First-principles data

Compound	Space group	Method	Remark	ΔHf [eV atom⁻¹]
VTi2S2Se4	P3m1	LAK	doubtful: it includes the strain energy of another functional's geometry	-1.1
Hf2Zr3N5	C2/m	PET-OMat-S (machine-learned potential)	-	-1.8